Simulation summary

formula; space group; system; theory; remark; result
Al5Cu; P4/mmm; (101) facet, 5.4 Å film; HISS; -; density of states within about 0.2 eV of the Fermi level 0.355 states/eV per atom
Sc5Rh6Ga; Immm; -; hybrid DFT (HSE06); -; density of states within about 0.4 eV of the Fermi level 0.214 states/eV per atom
GaIn3BP2As3; C2; -; DFT (PBEsol); doubtful: it relaxed to a cell whose proportions differ from the given one's by over 8%; volume 22.6 Å³/atom
V2Nb2C3; C2/m; (001) facet, 10.0 Å film; DFT (r2SCAN); -; "mean distance to the nearest neighbour 2.021 Å; distance between the film's outermost nuclei 8.228 Å; shortest distance between two atoms 1.895 Å"
Ga5In3Se6S2; Pm; Zn_Ga (site 4 of 5), 1 in 10; r2SCAN+D3(BJ); -; "lattice constant a 6.654 Å; lattice constant b 3.832 Å; lattice constant c 15.95 Å; mean distance from the doped site to its 4 nearest neighbours 2.435 Å; change in volume per atom -1.061 %"
Al4RhIr2Ca; R-3m; Ru_Ir, 12.5% Ru; SOGGA11; -; density of states within about 0.4 eV of the Fermi level 0.235 states/eV per atom
In4Pd5Hf; P4/mmm; (101) facet, 9.7 Å film; HSE12s; -; calculated band gap 0.00 eV
tetragonal SrTiO3; I4/mcm; W substituting for Sr, 1 in 8; r2SCAN+rVV10; -; substitution energy 9.17 eV
AlGa2Sb3; P63mc; (10-10) facet, 11.2 Å film; r2SCAN+SOC; doubtful: it includes the strain energy of another functional's geometry; surface energy 0.51 J/m2
Ti5HfN6; P4/mmm; neutral Ti_Hf, 48-atom cell, from the pure elements; r2SCAN+SOC; doubtful: it includes the strain energy of another functional's geometry; formation energy -0.29 eV
Nb8Sc; I4/mmm; -; r2SCAN-L; -; density of states within about 0.4 eV of the Fermi level 1.379 states/eV per atom
CaNbRh2; P4/mmm; (110) surface, 8.9 Å film; hybrid DFT (HSE06); -; calculated band gap 0.00 eV
Ni5CrP; P4/mmm; As_P, 1 in 4; PBEsol+DMFT; -; "largest lasting moment of a d shell in the paramagnet 3.270 μB; largest instantaneous moment of a d shell 3.587 μB"
AlZn2Ba; R-3m; neutral Al_Zn, 32-atom cell, from the pure elements; r2SCAN+rVV10+SOC; doubtful: it includes the strain energy of another functional's geometry; formation energy 0.09 eV
Sn2PbS2Se; Cmc21; (100) facet, 11.3 Å film; DFT (PBEsol); -; electron affinity 3.72 eV
Tl3BO3; P63/m; neutral v_Tl, 28-atom cell; hybrid DFT (HSE06); -; "calculated widest gap near the Fermi level 1.768 eV; calculated gap between filled and empty levels 0.000 eV"
C14 Os2Ce; -; (10-10) facet, 4.6 Å film; DFT (r2SCAN); -; density of states within about 0.2 eV of the Fermi level 2.349 states/eV per atom
TbB12; Fm-3m; -; hybrid DFT (HSE06); doubtful: differences from other cells or methods may come from unequal k-meshes, smearings or other settings; spin polarisation near the Fermi level -64.67 %
Hf2AsP; R3m; (11-20) facet, 10.9 Å film; DFT (r2SCAN); -; surface energy 1.87 J/m2
Al4Ga5InP6Sb4; C2; -; DFT (r2SCAN); -; calculated band gap 1.01 eV
AuNiBaP; P4/nmm; -; DFT (PBEsol); without LO-TO splitting; highest zone-center phonon frequency 329 cm-1
TlLaI; -; Sr_La in a sheet, 1 in 8; DFT (r2SCAN); doubtful: the moment doesn't fit the electron count, so bands are partly filled on this k-mesh; "net spin moment of the cell 0.556 μB; largest spin moment on one atom 0.032 μB"
Pb6SSeTe4; P1; neutral Pb-on-Te antisite (site 4 of 4), 36-atom cell; hybrid DFT (HSE06); -; calculated gap between filled and empty levels 0.000 eV
CuAl2-type NiTa2; -; vanadium replacing Ni, 1 in 8; r2SCAN+rVV10; -; density of states within about 0.4 eV of the Fermi level 0.866 states/eV per atom